DFT results

Crystal  Case  Theory  Remark  Thermodynamic charge transition level ε(0/-1) referenced to the GaN valence band maximum [eV]
interstitial O near SiO2 on polar GaN faces  0.1 Å inside GaN from interface 1, where its (0001) Ga face meets SiO2, bonds to 2 Si in charge state 0 and to 2 Ga in charge state -2  r2SCAN  one site in one model; the defect moves or rebonds away from this site; the same calculation in HSE06 missed its lab check  1.28